VO (space group R$\bar{3}$), j: 0.9, double counting: following, bands: r2scan, kelvin: 600; r²SCAN+DMFT at 600 K with J = 0.9 eV, paramagnetic, with an assumed rate for phonons; ρ (paramagnetic, DMFT, T = 600 K): 735 μΩ-cm; paramagnetic DMFT Seebeck coefficient at 600 K: 37 μV/K